{"compound": "cubic Sc2CuAl", "space_group": "Fm-3m", "method": "r2SCAN+rVV10", "density [g/cm3]": 4.09, "energy relative to the most stable decomposition products [meV per atom]": 44, "cohesive energy per atom [eV atom⁻¹]": 4.42, "DOS at the Fermi level [per eV per atom]": 0.62}